Q: What does DFT-PBE give for CdMg3STe3 (Pmm2)?
A: The electron effective mass is 0.17 electron masses.

Task: estimate the vdW-DF-C09 result for Ca2TiSnO6 (Fm-3m) (remark: doubtful).
Answer: electron effective mass 1.91 electron masses

Task: estimate the DFT-PBEsol result for BaPbTi2O6 (Amm2).
Answer: electron effective mass 0.75 electron masses

Q: What does DFT-r2SCAN give for BaSr2Sn3O9 (P4/mmm) (+3% biaxial strain in the (001) plane)?
A: The electron effective mass is 0.19 electron masses.